- SnGeSi4N8 in I-4, neutral Sn vacancy, 56-atom cell: AM05 net magnetic moment of the simulation cell (spin only) 4.001 μB, maximum local spin moment 0.457 μB
- monoclinic K2Ag2ZrS4 in C2, neutral zirconium vacancy, 36-atom cell: revPBE0 (remark: doubtful) net magnetic moment of the simulation cell (spin only) 2 μB
- rhombohedral Li4RuH6 in R-3c, neutral antisite ruthenium on the lithium sublattice (8-fold site), 44-atom cell: DFT-PBEsol net magnetic moment of the simulation cell (spin only) 1 μB, maximum local spin moment 0.357 μB
- orthorhombic CsCaI3 in Cmcm, substitutional selenium on the iodine site (5-fold site), 1 in 18: DFT (r2SCAN) net magnetic moment of the simulation cell (spin only) 1 μB, maximum local spin moment 0.702 μB
- wolframite-type MgWO4 in P2/c, substitutional scandium on the magnesium site, 1 in 4: DFT (r2SCAN) net magnetic moment of the simulation cell (spin only) 1 μB, maximum local spin moment 0.263 μB
- monoclinic Ba2SrPbSe4 in P2/m, neutral antisite lead on the selenium sublattice (next to 3 Ba, 2 Pb and 1 Sr), 32-atom cell: N12 net magnetic moment of the simulation cell (spin only) 2 μB, maximum local spin moment 0.432 μB
- orthorhombic Ba2WO5 in Pnma, substitutional iron on the tungsten site, 1 in 4: DFT (r2SCAN) net magnetic moment of the simulation cell (spin only) 4 μB, maximum local spin moment 2.305 μB
- alpha-GeSe in Pnma, substitutional niobium on the germanium site, 6.25% Nb: r2SCAN+rVV10 net magnetic moment of the simulation cell (spin only) 3 μB, maximum local spin moment 1.835 μB
- cubic FrSrF3 in Pm-3m, neutral francium vacancy, 35-atom cell: DFT-PBEsol net magnetic moment of the simulation cell (spin only) 1 μB, maximum local spin moment 0.054 μB
- trigonal TlNiGaF6 in P312, neutral oxygen interstitial, 27-atom cell: DFT-PBEsol net magnetic moment of the simulation cell (spin only) 6 μB, maximum local spin moment 1.670 μB
- trigonal BaFeS2O8 in P-3, neutral sulfur vacancy, 36-atom cell: SOGGA11 net magnetic moment of the simulation cell (spin only) 12 μB, maximum local spin moment 3.067 μB
- trigonal In4P2AsSb in P3m1, neutral indium vacancy (next to 3 P and 1 Sb), 32-atom cell: MS0 (remark: doubtful: the moment doesn't fit the electron count, so bands are partly filled on this k-mesh) net magnetic moment of the simulation cell (spin only) 1.222 μB, maximum local spin moment 0.170 μB
- cubic Mg6NiO8 in Fm-3m, neutral oxygen vacancy (6-fold site), 60-atom cell: r2SCAN+rVV10 net magnetic moment of the simulation cell (spin only) 2 μB, maximum local spin moment 0.515 μB
- orthorhombic LiH2AsOF6 in Imma, substitutional manganese on the lithium site, 1 in 4: r2SCAN+rVV10 net magnetic moment of the simulation cell (spin only) 4 μB, maximum local spin moment 4.332 μB
- palmierite-type Ba3Nb2O8 in R-3m, substitutional zirconium on the barium site (4-fold site), 1 in 6: DFT-PBEsol (remark: doubtful: the moment doesn't fit the electron count, so bands are partly filled on this k-mesh) net magnetic moment of the simulation cell (spin only) 1 μB, maximum local spin moment 0.230 μB
- tetragonal AlBAs2 in P-4m2, substitutional carbon on the boron site, 1 in 8: DFT (r2SCAN) (remark: doubtful) net magnetic moment of the simulation cell (spin only) 0.333 μB, maximum local spin moment 0.046 μB
- monoclinic Mg2ZrO4 in C2/m, neutral zirconium vacancy, 42-atom cell: optB88-vdW net magnetic moment of the simulation cell (spin only) 3.999 μB, maximum local spin moment 0.618 μB
- rhombohedral Zn2CrAl3O8 in R-3m, neutral antisite aluminum on the zinc sublattice, 28-atom cell: DFT (LDA) net magnetic moment of the simulation cell (spin only) 6.907 μB, maximum local spin moment 3.503 μB
- orthorhombic NaCaClBr2 in Cmcm, substitutional tellurium on the bromine site, 1 in 12: WC net magnetic moment of the simulation cell (spin only) 1 μB, maximum local spin moment 0.740 μB
- orthorhombic Sr4HfCoO8 in Cmmm, neutral oxygen vacancy (next to 1 Co), 28-atom cell: DFT (r2SCAN) net magnetic moment of the simulation cell (spin only) 6 μB, maximum local spin moment 3.006 μB
- fergusonite LaNbO4 in C2/c, substitutional potassium on the lanthanum site, 1 in 4: r2SCAN+D3(BJ) net magnetic moment of the simulation cell (spin only) 2 μB, maximum local spin moment 0.505 μB
- cubic Fr2LaAgBr6 in Fm-3m, neutral lanthanum self-interstitial, 40-atom cell: DFT (LDA) (remark: doubtful: the moment doesn't fit the electron count, so bands are partly filled on this k-mesh) net magnetic moment of the simulation cell (spin only) 1.992 μB, maximum local spin moment 0.531 μB
- rhombohedral MgIn2VO6 in R3, neutral antisite vanadium on the magnesium sublattice, 40-atom cell: DFT (r2SCAN) net magnetic moment of the simulation cell (spin only) 7 μB, maximum local spin moment 1.520 μB
- triclinic TlMo2O2Cl7 in P-1, neutral molybdenum self-interstitial, 24-atom cell: DFT-PBEsol (remark: doubtful) net magnetic moment of the simulation cell (spin only) 6 μB
- SrPb3S4 in Cmmm, Sb substituting for S (next to 5 Pb and 1 Sr), 1 in 16: vdW-DF2 (remark: doubtful) net magnetic moment of the simulation cell (spin only) 0.404 μB, maximum local spin moment 0.081 μB
- rhombohedral GaAl5P6 in R3, neutral phosphorus vacancy (site 2 of 4), 48-atom cell: mBJ (remark: doubtful) net magnetic moment of the simulation cell (spin only) 0.086 μB, maximum local spin moment 0.012 μB
- trigonal PbCo2F6 in P-31m, neutral lead self-interstitial, 27-atom cell: hybrid DFT (HSE06) net magnetic moment of the simulation cell (spin only) 18 μB, maximum local spin moment 2.768 μB
- orthorhombic BaCaSn2O6 in Pmn2_1, substitutional nitrogen on the oxygen site (site 1 of 4), 1 in 24: DFT (LDA) net magnetic moment of the simulation cell (spin only) 1 μB, maximum local spin moment 0.666 μB
- In2S2Te in I41md, P substituting for S, 1 in 12: DFT-PBEsol (remark: doubtful) net magnetic moment of the simulation cell (spin only) 0.333 μB, maximum local spin moment 0.084 μB
- Co2FeAl in Fm-3m, Si substituting for Al, 1 in 8: hybrid DFT (HSE06) net magnetic moment of the simulation cell (spin only) 41 μB, maximum local spin moment 3.189 μB
- orthorhombic MgSeO4 in Pnma, substitutional hydrogen on the oxygen site (site 3 of 3), 1 in 32: r2SCAN+D4 net magnetic moment of the simulation cell (spin only) 1 μB, maximum local spin moment 0.330 μB
- monoclinic Mg2Ga3AlO8 in C2/m, neutral gallium vacancy (6-fold site), 28-atom cell: TASK net magnetic moment of the simulation cell (spin only) 3 μB, maximum local spin moment 0.559 μB